DFT results

1L-Ga2O3 (α-In2Se3 type), uniform polarization switching, lattice not relaxed along the path; r²SCAN (remark: not checked against measurements); switching barrier: 111.68 meV per 5-atom cell
α-In2Se3-type monolayer Ga2S2Se (S-Ga-Se-Ga-S, bottom to top), uniform polarization switching, lattice not relaxed along the path; r2SCAN+rVV10 (remark: not checked against measurements); switching barrier: 70.39 meV per 5-atom cell